Calculated properties

O8SiSn6 (space group F-43m, No. 216), shear strain of +3.38% between the [110] and [001] directions | r²SCAN+D3(BJ)-ATM (remark: doubtful: the cells may differ in a second way, such as a distortion that only some of them made, so their differences needn't come from the stated change) | orientationally averaged refractive index in the long-wavelength limit 2.222
Ba4I5Sb (space group C2/m, No. 12) | DFT-r2SCAN | orientationally averaged refractive index in the long-wavelength limit 1.976
half-Heusler CoSnTa | DFT-PBEsol | orientationally averaged refractive index in the long-wavelength limit 4.606 | extraordinary minus ordinary refractive index 0.000
BiRhTi (space group F-43m, No. 216) | DFT-PBEsol | orientationally averaged refractive index in the long-wavelength limit 4.669 | extraordinary minus ordinary refractive index 0.000
AgCsMgTe2 (space group I-4m2, No. 119) | DFT-PBEsol | orientationally averaged refractive index in the long-wavelength limit 2.521
ordered Ba0.5Sr0.5Te (space group R3m, No. 160) | DFT-PBEsol | orientationally averaged refractive index in the long-wavelength limit 2.488 | extraordinary minus ordinary refractive index 0.144
BiCsS2 (space group R-3m, No. 166) | DFT-PBEsol | orientationally averaged refractive index in the long-wavelength limit 2.822
Na2O2Zn (space group I4/mmm, No. 139) | DFT-PBEsol | orientationally averaged refractive index in the long-wavelength limit 1.813
ordered GaP0.8As0.2 (space group I-4, No. 82) | DFT-PBEsol | orientationally averaged refractive index in the long-wavelength limit 3.338
AlO3Sc (space group R-3, No. 148) | DFT-PBEsol | orientationally averaged refractive index in the long-wavelength limit 2.044 | extraordinary minus ordinary refractive index -0.059
LuGaB2O6 (space group R-3) | DFT-PBEsol | orientationally averaged refractive index in the long-wavelength limit 1.904 | extraordinary minus ordinary refractive index -0.099
O4ScTa (space group I41md, No. 109) | DFT-PBEsol | orientationally averaged refractive index in the long-wavelength limit 2.296 | extraordinary minus ordinary refractive index 0.085
MgO6V2 (space group C2/m, No. 12), +1.6% biaxial strain parallel to (001), zero out-of-plane strain | DFT-PBEsol | orientationally averaged refractive index in the long-wavelength limit 2.008
NbO6Pb2Sc (space group Amm2, No. 38) | DFT-PBEsol | orientationally averaged refractive index in the long-wavelength limit 2.511
Mg2O4Zr (space group C2/m, No. 12) | DFT-PBEsol | orientationally averaged refractive index in the long-wavelength limit 1.875
MgZrIrAl (space group F-43m) | DFT (LDA) | orientationally averaged refractive index in the long-wavelength limit 4.397 | extraordinary minus ordinary refractive index 0.000